{"formula": "Ge(100)-(2×1), with one SH and one H on each dimer, and every SH on the same side of the row", "case": "recoil ejection of Ge(SH) from the surface, COM kick to Ge(SH) along the outward normal, E_recoil = 6.926 eV, 3 Ge-Ge bonds to slab, group's Ge at depth 2.38 Å from topmost atom, A_cell = 1.28 nm², T = 0 K, one run", "xc": "r²SCAN molecular dynamics", "instantaneous restoring force experienced by the Ge(SH) moiety at time 173.52 fs [eV/Å]": 0.56, "instantaneous restoring force experienced by the Ge(SH) moiety at time 219.72 fs [eV/Å]": 0.29}